Computed values

Task: estimate the r2SCAN+D4 result for a freestanding sheet of Ga3 In1 Se4 in Cm (1 layer thick) (remark: doubtful: it includes the strain energy of another functional's geometry).
Answer: formation enthalpy -0.6 eV/atom

Task: estimate the rev-vdW-DF2 result for Zr2SSe3 in P-1.
Answer: formation enthalpy -1.4 eV/atom

Q: What does DFT-r2SCAN give for C8 Nb3 Si5 in P3m1?
A: The formation enthalpy is 0.0 eV/atom.

Task: estimate the DFT-r2SCAN result for Lu4Te3S4 in C2/m.
Answer: formation enthalpy -1.9 eV/atom

Q: What does SevenNet-l3i5 (machine-learned potential) give for Sc6Fe3Zn3B2C in C2/m?
A: The formation enthalpy is -0.3 eV/atom.

Q: What does DFT-PBEsol give for As1 Cd2 Cs1 K1 Sb1 in P1?
A: The formation enthalpy is -0.4 eV/atom.

Q: What does DFT-r2SCAN give for Fe1 Mn5 Pt4 in Amm2 (remark: doubtful)?
A: The formation enthalpy is -0.3 eV/atom.

Task: estimate the PET-OMat-S (machine-learned potential) result for Pb3 Se4 Sn1 in Cm (remark: doubtful: it includes the strain energy of another functional's geometry).
Answer: formation enthalpy -0.5 eV/atom

Task: estimate the DFT (LDA) result for Ag2 Au1 Mg3 in P4/mmm (remark: doubtful: it includes the strain energy of another functional's geometry).
Answer: formation enthalpy -0.4 eV/atom

Q: What does r2SCAN-L give for Bi1 Ga3 Sb2 Se6 Te3 in P31m (remark: doubtful: it includes the strain energy of another functional's geometry)?
A: The formation enthalpy is -0.3 eV/atom.

Task: estimate the r2SCAN+SOC result for Hf2GaN in P63/mmc (remark: doubtful: it includes the strain energy of another functional's geometry).
Answer: formation enthalpy -1.2 eV/atom

Q: What does DFT-HSE06 give for Cd5 S1 Se4 in I-4m2?
A: The formation enthalpy is -0.8 eV/atom.

Q: What does SevenNet-l3i5 (machine-learned potential) give for Ag1 Rh2 Zr2 in P4/mbm?
A: The formation enthalpy is -0.6 eV/atom.

Q: What does DFT-PBEsol give for Al1 Cu1 F6 in R-3?
A: The formation enthalpy is -2.4 eV/atom.

Q: What does DFT-HSE06 give for Ag1 Pt3 in R-3m (remark: doubtful: it includes the strain energy of another functional's geometry)?
A: The formation enthalpy is 0.0 eV/atom.

Task: estimate the DFT-PBEsol result for Al3 Ru1 in P4_2/mnm.
Answer: formation enthalpy -0.5 eV/atom

Task: estimate the DFT-r2SCAN result for Al1 O1 Sr3 in Pm-3m.
Answer: formation enthalpy -1.3 eV/atom

Q: What does vdW-DF-cx give for Ba3 Bi2 Li1 Na2 Sb1 in Amm2?
A: The formation enthalpy is -0.9 eV/atom.

Q: What does PET-OMat-S (machine-learned potential) give for Cu3 Mg2 Si4 Sr2 Zn1 in Cm?
A: The formation enthalpy is -0.3 eV/atom.

Q: What does r2SCAN+SOC give for Ag1 In1 La1 Mg1 in F-43m?
A: The formation enthalpy is -0.4 eV/atom.

Task: estimate the mBEEF result for V4Ga3Si5 in P1 (remark: doubtful: it includes the strain energy of another functional's geometry).
Answer: formation enthalpy -0.1 eV/atom

Q: What does MACE-MPA-0 (machine-learned potential) give for Ru5 Sn1 Ti4 in P4/mmm?
A: The formation enthalpy is -0.6 eV/atom.

Task: estimate the DFT (LDA) result for MgTiAuAg in F-43m (remark: doubtful: it includes the strain energy of another functional's geometry).
Answer: formation enthalpy -0.3 eV/atom

Q: What does PET-OMAD-S (machine-learned potential) give for TaW3Al12 in Immm?
A: The formation enthalpy is -0.2 eV/atom.